{"compound": "complex of one oxygen vacancy and one added nitrogen atom near the boundary between an amorphous Al₂O₃ film and bixbyite-phase In₂O₃(001)", "system": "7.3 Å into the bixbyite In2O3 from interface 1", "method": "r²SCAN", "remark": "one site in one model; a metastable level in HSE06; the defect moves or rebonds away from this site; includes a wider rearrangement of the stack; an unsure charge correction; the same calculation in HSE06 missed its lab check", "ε(+4/+3) − E_VBM of bixbyite In₂O₃ [eV]": 0.78}